Calculations on aqueous-phase scission of the yttrium–oxygen bond in Y(OH)2(H2O)-OY(OH)2(H2O) (a molecular model for Y2O3) by HCl (3 further explicit waters, etchant at 1 mol/L, its parts already together, a path on which the metal first binds the new group) with ωB97M-V/SMD//B3LYP-D4 (remark: this method missed its lab check; includes the metal's uptake of water; the metal may hold too few waters; forms with a further bridge, which can be much lower, were left out) yield a G(reactant complex) − G(separated reactants) at 25 °C of -140.9 kJ/mol, an activation free energy from the separated reactants to the first transition state (Y–Cl bond formation) at 25 °C of -121.5 kJ/mol, a Gibbs free energy of the intermediate (bond intact, new non-water ligand on the metal) relative to the separated reactants at 25 °C of -132.7 kJ/mol, a Gibbs free energy of TS2 (Y–O bond cleavage) relative to the separated reactants at 25 °C of -85.5 kJ/mol and a Gibbs free energy of the product complex relative to the separated reactants at 25 °C of -94.4 kJ/mol.
With ωB97M-V/C-PCM//B3LYP-D4, we obtain for the aqueous wet-etch step in which water breaks the Si-F bond of the post-halogen-etch silicon model cluster Si(SiH3)3-F (6 further explicit waters, in pure water, associative path) (remark: this method missed its lab check) a G(reactant complex) − G(separated reactants) at 25 °C of 21.1 kJ/mol, a Gibbs free energy change for forming the intermediate adduct from the separated reactants at 25 °C of 28.9 kJ/mol, a Gibbs energy of the Si–F cleavage/H-transfer transition state TS2 at 25 °C relative to the reactants at infinite separation of 70.6 kJ/mol and a Gibbs free energy of the product complex relative to the separated reactants at 25 °C of 31.3 kJ/mol.
With PBE0-D3(BJ)/SMD//B3LYP-D4, we obtain for the aqueous cleavage of the Ge-O bond of Ge(OH)3-OGeH3 (a cluster model of GeO2) by OH⁻ (3 further explicit waters, etchant at 1 mol/L, associative path) (remark: this method missed its lab check) a G(reactant complex) − G(separated reactants) at 25 °C of -8.9 kJ/mol, a Gibbs free energy difference ΔG at 25 °C of transition state 1 (Ge-O formation accompanied by H transfer) with respect to the sum of the isolated reactants of 30.0 kJ/mol, a Gibbs free energy change for forming the intermediate adduct from the separated reactants at 25 °C of -3.5 kJ/mol, a Gibbs free energy of TS2 (Ge–O bond cleavage) relative to the separated reactants at 25 °C of 26.8 kJ/mol and a Gibbs free energy of the product complex relative to the separated reactants at 25 °C of 0.0 kJ/mol.
Calculations on the wet-etch step in which aqueous H2O2 breaks the Nb-O bond of the Nb2O5 cluster model NbO(OH)2-ONbO(OH)2 while keeping its own O-O bond (3 further explicit waters, etchant at 1 mol/L, a path on which the metal first binds the new group) with LC-ωPBE-D3(BJ)/SMD//B3LYP-D4 (remark: this method missed its lab check; includes the metal's uptake of water; the metal may hold too few waters; forms with a further bridge, which can be much lower, were left out) yield a G(reactant complex) − G(separated reactants) at 25 °C of 4.0 kJ/mol, a relative Gibbs energy of intermediate 1 (bond intact, new group other than H2O on the metal center, 25 °C, separated reactants = 0) of -7.9 kJ/mol, a relative free energy of the second transition structure (H transfer) at 25 °C, with the sum of the isolated reactants set to zero of -0.2 kJ/mol, a second-intermediate free energy referenced to the free reactants (bond not yet broken, entering group other than water bonded to the metal, 25 °C) of -7.6 kJ/mol, a Gibbs free energy at 25 °C of the 3rd intermediate (bond uncleaved, newly coordinated non-aqua ligand on the metal) minus that of the isolated reactants of -11.7 kJ/mol and a Gibbs free energy of the product complex relative to the separated reactants at 25 °C of -17.8 kJ/mol.
With r2SCAN-D4/SMD//B3LYP-D4, we obtain for the aqueous oxidation of the Si-Ge bond of SiH-Ge at a corner of a ten-atom cage cut from silicon and capped with H, as on a (111) face, with Si elsewhere (a cluster model of SiGe) by HO2⁻ (3 further explicit waters, etchant at 1 mol/L, multistep oxidation) (remark: this method missed its lab check) a G(reactant complex) − G(separated reactants) at 25 °C of 20.4 kJ/mol, an activation free energy from the separated reactants to the first transition state (Si–O bond formation) at 25 °C of 35.1 kJ/mol, a Gibbs free energy change for forming the intermediate adduct from the separated reactants at 25 °C of 10.7 kJ/mol, a G_rel of TS2 (Ge–O formation, Si–Ge and O–O scission, 25 °C, zero at isolated reactants) of 22.8 kJ/mol and a Gibbs free energy of the product complex relative to the separated reactants at 25 °C of -383.9 kJ/mol.
With LC-ωPBE-D3(BJ)/SMD//B3LYP-D4, we obtain for HF-induced Si–Si bond scission in the silicon model cluster Si(SiH3)3–SiH3 in the aqueous phase (3 further explicit waters, etchant at 1 mol/L, associative path) (remark: this method missed its lab check) a G(reactant complex) − G(separated reactants) at 25 °C of 31.9 kJ/mol, an activation free energy from the separated reactants to the first transition state (Si–F bond formation) at 25 °C of 132.1 kJ/mol, a Gibbs free energy change for forming the intermediate adduct from the separated reactants at 25 °C of 117.1 kJ/mol, a Gibbs free energy of TS2 (Si–Si cleavage with 2 H transfers) relative to the separated reactants at 25 °C of 156.8 kJ/mol and a Gibbs free energy of the product complex relative to the separated reactants at 25 °C of -9.5 kJ/mol.
Calculations on aqueous-phase Si–N bond scission by HF + H3O⁺ in the SiBN model cluster Si(NH2)3-NHBH2 (3 further explicit waters, etchant at 1 mol/L, its parts already together, associative path) with LC-ωPBE-D3(BJ)/SMD//B3LYP-D4 (remark: this method missed its lab check) yield a G(reactant complex) − G(separated reactants) at 25 °C of -32.1 kJ/mol, an activation free energy from the separated reactants to the first transition state (Si–O bond formation) at 25 °C of -23.6 kJ/mol, a Gibbs free energy of the first intermediate (adduct) relative to the separated reactants at 25 °C of -50.7 kJ/mol, a ΔG(IM2) relative to isolated reactants (adduct, T = 25 °C) of -98.0 kJ/mol, a Gibbs free energy of TS3 (2 H transfers) relative to the separated reactants at 25 °C of -78.4 kJ/mol and a relative Gibbs energy of intermediate 3 (adduct, 25 °C, separated reactants = 0) of -99.0 kJ/mol.
Calculations on aqueous-phase scission of the germanium–tellurium bond in GeH2(OH)-TeGeH3 (a molecular model for GeTe) by HCl (3 further explicit waters, etchant at 1 mol/L, its parts already together, direct path with no adduct) with ωB97M-V/SMD//B3LYP-D4 (remark: this method missed its lab check) yield a G(reactant complex) − G(separated reactants) at 25 °C of 11.4 kJ/mol, a transition-state free energy relative to infinitely separated reactants at 25 °C (Ge–Cl bond forms as Ge–Te bond breaks) of 56.4 kJ/mol and a Gibbs free energy of the product complex relative to the separated reactants at 25 °C of 30.5 kJ/mol.
With PBE0-D3(BJ)/SMD//B3LYP-D4, we obtain for aqueous germanium–germanium bond oxidation in the GeH(GeH3)F–GeH3 cluster model of Ge with peracetic acid as the oxidant (3 further explicit waters, etchant at 1 mol/L, multistep oxidation) (remark: this method missed its lab check) a G(reactant complex) − G(separated reactants) at 25 °C of 24.0 kJ/mol, a Gibbs free energy change for forming the intermediate adduct from the separated reactants at 25 °C of 57.7 kJ/mol, a Gibbs energy at 25 °C of the 2nd TS (forming bond Ge–O, breaking bonds Ge–Ge and O–O) minus that of the separated reactants of 105.7 kJ/mol and a Gibbs free energy of the product complex relative to the separated reactants at 25 °C of -337.2 kJ/mol.
With PBE0-D3(BJ)/SMD//B3LYP-D4, we obtain for the aqueous cleavage of the Si-O bond of Si(OH)-O at a bridgehead of the cage Si(OSiH2O)3SiH (a cluster model of SiO2) by acid hydrolysis with H3O⁺ (3 further explicit waters, etchant at 1 mol/L, associative path) (remark: this method missed its lab check; probably too high, as the hydronium must stay beside the bond) a G(reactant complex) − G(separated reactants) at 25 °C of 35.9 kJ/mol, a Gibbs free energy difference ΔG at 25 °C of transition state 1 (Si-O formation accompanied by H transfer) with respect to the sum of the isolated reactants of 87.2 kJ/mol, a Gibbs free energy of the first intermediate (adduct) relative to the separated reactants at 25 °C of 82.9 kJ/mol, a relative free energy of the second transition structure (H transfer) at 25 °C, with the sum of the isolated reactants set to zero of 89.2 kJ/mol, a ΔG(IM2) relative to isolated reactants (adduct, T = 25 °C) of 84.4 kJ/mol and a Gibbs free energy of TS3 (Si-O bond cleavage and H transfer) relative to the separated reactants at 25 °C of 91.4 kJ/mol.
Calculations on the oxidative attack of aqueous HO2⁻ on the In–P bond of the In(OH)2(H2O)–PH2 cluster model of InP (3 further explicit waters, etchant at 1 mol/L, multistep oxidation) with LC-ωPBE-D3(BJ)/SMD//B3LYP-D4 (remark: this method missed its lab check; includes the metal's uptake of water; the metal may hold too few waters) yield a G(reactant complex) − G(separated reactants) at 25 °C of -35.2 kJ/mol, a Gibbs energy of the first transition state relative to the separated reactants (P-O forms, O-O breaks and 2 H transfers, 25 °C) of 96.4 kJ/mol, a Gibbs energy of the first intermediate relative to the separated reactants (with the bond whole and no new group other than water on the metal after the oxidant has split, 25 °C) of -362.4 kJ/mol, a G(TS2) − ΣG(isolated reactants) for the In–O bond-forming step at 25 °C of -346.5 kJ/mol, a Gibbs energy of the second intermediate relative to the separated reactants (with the bond whole and a new group other than water on the metal after the oxidant has split, 25 °C) of -346.1 kJ/mol and a Gibbs free energy of TS3 (2 H transfers) relative to the separated reactants at 25 °C of -321.0 kJ/mol.
With PBE0-D3(BJ)/SMD//B3LYP-D4, we obtain for NH3-assisted hydrolysis of the In–P bond in the InP cluster model In(OH)2(H2O)-PH2 in aqueous solution (3 further explicit waters, etchant at 1 mol/L, hydrolysis) (remark: this method missed its lab check; includes the metal's uptake of water; the metal may hold too few waters) a G(reactant complex) − G(separated reactants) at 25 °C of -19.8 kJ/mol, a free energy ΔG at 25 °C of the first activated complex, for transfer of H, taking the separated reactants as zero of 70.3 kJ/mol, a ΔG(separated reactants → intermediate) at 25 °C (bond intact, no new groups on the metal other than aqua ligands) of 32.0 kJ/mol and a Gibbs free energy of the product complex relative to the separated reactants at 25 °C of 25.1 kJ/mol.
With PBE0-D3(BJ)/SMD//B3LYP-D4, we obtain for the aqueous cleavage of the B-O bond of [BF3-OH]⁻ by HF with H3O⁺ (3 further explicit waters, etchant at 1 mol/L, its parts already together, direct path with no adduct) (remark: this method missed its lab check) a G(reactant complex) − G(separated reactants) at 25 °C of -1.0 kJ/mol, a free-energy barrier from the separated reactants for B–F bond formation and B–O bond cleavage with hydrogen transfer at 25 °C of 88.3 kJ/mol and a Gibbs free energy of the product complex relative to the separated reactants at 25 °C of -22.8 kJ/mol.
Calculations on the aqueous-phase oxidation of SiF3-SnH3 (a model cluster for SiGeSn) with H2O2 at the Si-Sn bond (3 further explicit waters, etchant at 1 mol/L, multistep oxidation) with LC-ωPBE-D3(BJ)/SMD//B3LYP-D4 (remark: this method missed its lab check) yield a G(reactant complex) − G(separated reactants) at 25 °C of 29.9 kJ/mol, a Gibbs free energy difference ΔG at 25 °C of transition state 1 (Si-O formation accompanied by H transfer) with respect to the sum of the isolated reactants of 33.8 kJ/mol, a Gibbs free energy change for forming the intermediate adduct from the separated reactants at 25 °C of 29.3 kJ/mol, a free energy of the second transition state (formation of the Sn-O bond, cleavage of the Si-Sn and O-O bonds and hydrogen transfer) with respect to the isolated reactants at 25 °C of 76.2 kJ/mol and a Gibbs free energy of the product complex relative to the separated reactants at 25 °C of -458.4 kJ/mol.
With r2SCAN-D4/SMD//B3LYP-D4, we obtain for HF-induced Si–O bond scission in Si(CH3)3–OSiH3 (low-k OSG cluster model) in water (3 further explicit waters, etchant at 1 mol/L, associative path) (remark: this method missed its lab check) a G(reactant complex) − G(separated reactants) at 25 °C of 27.2 kJ/mol, a Gibbs free energy change for forming the intermediate adduct from the separated reactants at 25 °C of 102.2 kJ/mol and a Gibbs free energy of the product complex relative to the separated reactants at 25 °C of 18.3 kJ/mol.
With PBE0-D3(BJ)/SMD//B3LYP-D4, we obtain for the wet-etch step in which aqueous F⁻ breaks the Si-O bond of the SiO2 cluster model SiF3-OSi(OH)2F (3 further explicit waters, etchant at 1 mol/L, associative path) (remark: this method missed its lab check) a G(reactant complex) − G(separated reactants) at 25 °C of 4.9 kJ/mol, a Gibbs free energy of the first intermediate (adduct) relative to the separated reactants at 25 °C of -46.2 kJ/mol, a G(TS2) − ΣG(isolated reactants) for the Si–O bond-forming step at 25 °C of -17.4 kJ/mol, a ΔG(IM2) relative to isolated reactants (adduct, T = 25 °C) of -32.3 kJ/mol, a free-energy change from the separated reactants to the third transition state at 25 °C (breaking of the Si-O bond and transfer of 2 H) of 2.9 kJ/mol and a Gibbs free energy of the product complex relative to the separated reactants at 25 °C of -34.7 kJ/mol.